First-principles data

At the PBEsol+DMFT level, Ba1 Cr1 S2 (space group P4/nmm, no. 129) shows a maximum dynamically screened moment of a d shell in the paramagnetic state of 3.739 μB and a largest instantaneous d-shell magnetic moment of 3.888 μB.

According to r2SCAN+rVV10, Co5 Ru1 (space group P-62m, no. 189) has a magnetization M of 1.67 μ_B/atom.